Computed values

Ta6W (R-3) / PET-OMAD-S (machine-learned potential) / heat of formation: -0.01 eV/atom
Zr2OsSi2 (C2/m) / r2SCAN+rVV10 / N(E) within ~0.2 eV of EF: 0.385 states/eV per atom
Hf2S3Te (P3m1) / SCAN / N(E) within ~0.2 eV of EF: 0.207 states/eV per atom
Co2Pd2Ni3 (Cm) / r2SCAN / mean atomic volume: 12.0 Å³ per atom
ZrTiVN3 (P3m1), +2.4% biaxial strain in the (0001) plane / revTPSS / mean atomic volume: 10.3 Å³ per atom
GaBP2 (P3m1), -1.6% biaxial strain in the (11-20) plane / M08-HX / calculated band gap: 2.61 eV
chalcopyrite LiInSe2 / PET-MAD-S 1.6+D3(BJ) (machine-learned potential) / mean atomic volume: 25.7 Å³ per atom
C8H18N2O4 (C2/m) / rVV10 / CBM effective mass: 2.52 m0
beta-Y2NCl3, -1.2% uniaxial strain along [010] / r2SCAN / CBM effective mass: 1.41 m0
ZrS3 (P21/m), -2.25% uniaxial strain along [001], other dimensions held / rev-vdW-DF2 (remark: doubtful: the result may have an error that comes from the set-up or the analysis) / CBM effective mass: 0.80 m0
LaGaAsBi (C2221), at 1.5 GPa / r2SCAN / mean atomic volume: 26.1 Å³ per atom
AgAuZnSiS4 (I-4), +2% biaxial strain in the (001) plane / GLLB-SC (remark: doubtful) / directionally averaged hole effective mass (harmonic mean): 1.047 m0
LaIrSbO6 (P312), on the lattice of LaTaSbO6 / vdW-DF-C09 / net magnetization: 0.10 Bohr magnetons per atom
FeGa4 (P4/mmm) / HSE06 (remark: doubtful) / maximum phonon frequency at Γ (simulation cell): 245.4 cm-1
FePt2Pd6 (C2/m) / EAM (force field) / mean atomic volume: 14.3 Å³ per atom
CGa4Cl6O (R3m), at 1 GPa / DD-RSH-CAM / calculated band gap: 4.64 eV
Ta3Cr3Ge2 (R32) / PET-OMat-S (machine-learned potential) / B0: 178 GPa
B2 IrAl (Pm-3m), +3% uniaxial strain along [110], other dimensions held / PET-MAD-S 1.6 (machine-learned potential) / E_strained − E_unstrained: 13.23 meV atom⁻¹ / uniaxial tensile stress (negative in compression): 10.12 GPa
TiGaBr6 (R-3) / GAM / heat of formation: -0.89 eV/atom
CaF2 (Fm-3m), +3% biaxial strain in the (110) plane / HSE03 / CBM effective mass: 0.55 m0
In4Bi (Cmce) / r2SCAN / mean atomic volume: 30.0 Å³ per atom
Co8NiPt (P3m1) / rMS-RPBEl / N(E) within ~0.2 eV of EF: 0.708 states/eV per atom / spin polarisation near the Fermi level: -58.92 % / max. atomic spin moment ms: 1.874 Bohr magnetons
MgCaSTe (Amm2) / vdW-DF-cx / directionally averaged hole effective mass (harmonic mean): 0.336 m0
Zn4Ag4Bi3Sb (I4mm) / PBEsol / density: 9.764 g/cm3 / average distance from each atom to its closest neighbor: 2.789 Å / cell length a: 5.914 Å / c-axis lattice parameter: 14.02 Å / avg. NN distance at the Zn site (9 neighbors): 2.877 Å